Within r²SCAN, interstitial F in a-InGaZnO4 cooled at a rate of 270 K ps⁻¹ (charge state -1, fluoride ion, bond lengths F–Zn 2.21 Å, F–In 2.21 and 2.28 Å) (remark: a learned potential made the glass) is found to have a harmonic wavenumber of the highest localised defect vibration (host immobilised) of 362 cm⁻¹ and a QTAIM charge of that F atom of -0.81 e.